First-principles data

In4GeS4 (space group Pa-3), (100) surface by r²SCAN -> surface energy per unit area 0.61 J m⁻²
Ru3IrGa3Si2 (space group I4mm) by r²SCAN (remark: the magnetic order is undecided) -> largest local moment 0.25 μB, saturation magnetic polarisation Js 0.00 T, absolute value of the spin polarization at EF 0.00 %, ferromagnetic stabilization energy relative to the lowest competing magnetic order -1 meV per magnetic atom
CuIrO2 (space group R-3m) by HSE06 -> theoretical minimum direct energy gap 2.98 eV
YHgInS4 (space group Imma) by DD-r²SCANH with spin-orbit coupling -> difference between the lowest direct and fundamental band gaps (E_dir − Eg) in DD-r2SCANH 0.00 eV
Cs2Pt2In (space group P-3m1) by r²SCAN+rVV10 -> density 6.00 g cm⁻³, energy relative to the most stable decomposition products 4 meV/atom, cohesive energy 3.60 eV/atom, Fermi-level density of states 0.47 per eV per atom
Ni3CuO (space group Pm-3m) by r²SCAN -> G-modulus 61 GPa, E-modulus 165 GPa
LaSi (space group Cmcm) by a learned potential, on slabs that it relaxed and DFT didn't -> area-weighted surface energy of the Wulff shape (MLIP-relaxed slabs, no DFT relaxation) 1.06 J m⁻², fractional contribution of the dominant facet family to the Wulff surface area, using MLFF-relaxed rather than DFT-relaxed slabs 46 %, flatness of the equilibrium crystal shape from slabs relaxed with a machine-learning potential rather than DFT 1.08, elongation of the Wulff construction from slabs optimized with a machine learning interatomic potential but not with DFT 1.24, ECS sphericity from MLFF-relaxed slabs without DFT relaxation 0.91
GaAl3Te6(001) slab (space group Pm) by r²SCAN+rVV10 -> surface energy per unit area 0.11 J m⁻²
Nb2ReRuAu2 (space group Pmma) by r²SCAN -> density 14.51 g cm⁻³, energy relative to the most stable decomposition products 45 meV/atom, cohesive energy 5.78 eV/atom, Fermi-level density of states 0.37 per eV per atom
CoPdPt (space group P3m1) by r²SCAN -> theoretical bandgap energy 0.00 eV
Y6Ni23 (space group R3m), hydrogen at an interstitial site (H(i)) by r²SCAN -> Eb of one added H atom 0.51 eV, change in cell volume induced by one extra hydrogen atom 1.9 Å³, M_tot(host cell + one H atom) − M_tot(host cell) -0.52 μB
Li3TaTe4 (space group I-43m) by r²SCAN -> density 5.82 g cm⁻³, energy relative to the most stable decomposition products 73 meV/atom, cohesive energy 3.49 eV/atom
ScNb2Tc2(001) slab (space group I4/mmm) by r²SCAN -> surface energy per unit area 2.08 J m⁻²
Sm2BiSb (space group P-6m2), no spin by r²SCAN -> density 8.00 g cm⁻³, Fermi-level density of states 0.13 per eV per atom
K4Be3O5 (space group C2/c) by r²SCAN -> average volume per atom 14.6 Å3/atom
YO(OH) (space group P21/m) by r²SCAN -> G-modulus 60 GPa, E-modulus 155 GPa